| Crystal | System | Functional | Remark | Pseudocubic lattice parameter, shortest axis [Å] | Median of the three pseudocubic lattice parameters [Å] | Longest cell edge in the pseudocubic setting [Å] |
|---|---|---|---|---|---|---|
| Tb-doped, O-deficient tetragonal HfO$_{2}$ (P42/nmc) with Tb on 12.5% of cation sites and compensating vacancies on 3.12% of O sites | stress-free, one quasi-random Hf28Tb4O62 cell | DFT (r2SCAN) | not checked against measurements; the tetragonal cell is distorted, and is tetragonal only on average | 5.129 | 5.130 | 5.149 |
| (Gd, Nb):ZrO$_{2}$, antipolar orthorhombic Pbca, Gd/(all cations) = 6.25%, Nb/(all cations) = 6.25% | stress-free, one quasi-random Zr28Gd2Nb2O64 cell | DFT (PBEsol) | not checked against measurements | 5.036 | 5.085 | 5.255 |
| Ba-doped antipolar orthorhombic Pbca HfO$_{2}$ with 3.12% Ba on the cation sites and 1.56% charge-compensating O vacancies on the O sites | clamped to the polar phase's (001) plane at -1% biaxial strain, in its own lowest orientation, one quasi-random Hf31BaO63 cell | DFT (LDA) | not checked against measurements | 4.929 | 5.056 | 5.150 |
| tetragonal (P42/nmc) HfO2 with Mg on 3.12% of the cation sites and compensating vacancies on 1.56% of the O sites | clamped to the polar phase's (001) plane at +1% biaxial strain, in its own lowest orientation, one quasi-random Hf31MgO63 cell | r²SCAN+rVV10 | not checked against measurements; the tetragonal cell is distorted, and is tetragonal only on average | 5.039 | 5.065 | 5.275 |
| Ca-doped, O-deficient tetragonal ZrO$_{2}$ (P42/nmc) with Ca on 3.12% of cation sites and compensating vacancies on 1.56% of O sites | clamped to the polar phase's (111) plane at +3% biaxial strain, in its own lowest orientation, one quasi-random Zr31CaO63 cell | DFT (LDA) | not checked against measurements; the tetragonal cell is distorted, and is tetragonal only on average | 5.091 | 5.106 | 5.190 |
| tetragonal P42/nmc ZrO$_{2}$ with Sc and Nb substituting 12.5% and 12.5% of the cations, respectively | stress-free, one quasi-random Zr24Sc4Nb4O64 cell | r²SCAN+rVV10 | not checked against measurements | 5.060 | 5.073 | 5.186 |
| P21/c-phase ZrO$_{2}$ doped with calcium (3.12% of cations), with oxygen vacancies on 1.56% of oxygen sites for charge compensation and on another 1.56% without compensation | stress-free, one quasi-random Zr31CaO62 cell | DFT (r2SCAN) | not checked against measurements | 5.162 | 5.226 | 5.335 |
| monoclinic (P21/c) HfO2 with Mg on 6.25% of the cation sites and compensating vacancies on 3.12% of the O sites | clamped to the polar phase's (001) plane at 0% biaxial strain, in its own lowest orientation, one quasi-random Hf30Mg2O62 cell | r²SCAN+rVV10 | not checked against measurements | 5.024 | 5.204 | 5.261 |